{"formula": "W on Si's site near the interface of pseudomorphic Si0.75Ge0.25 on Si(001)", "case": "2.1 Å from interface 1 on the Si₀.₇₅Ge₀.₂₅ side, site with 4 Si neighbors", "xc": "HISS", "remark": "one site in one model", "(0/-1) charge transition level above the VBM of Si₀.₇₅Ge₀.₂₅ [eV]": 1.11}
{"formula": "interstitial H at the interface between SiO₂ and Si₀.₇₅Ge₀.₂₅(110) strained to the Si lattice", "case": "1.3 Å from interface 1 in a-SiO₂, bonded to 1 O for q = +1 and to 1 Si for q = -1", "xc": "HSE", "remark": "one site in one model; its rebonding leaves an atom further out short of a bond; this method missed its lab check", "(+1/-1) charge transition level above the VBM of Si₀.₇₅Ge₀.₂₅ [eV]": 0.47, "(+1/-1) charge transition level below the CBM of Si₀.₇₅Ge₀.₂₅ [eV]": 0.43, "(+1/-1) charge transition level above the VBM of amorphous SiO₂ [eV]": 4.28, "trap level (+1/-1) below E_C of a-SiO₂ [eV]": 3.19}